First-principles data

double perovskite barium zinc tungstate, at the r²SCAN equilibrium geometry
functional: DD-r2SCANH with spin-orbit coupling
calculated minimum direct band gap: 5.30 eV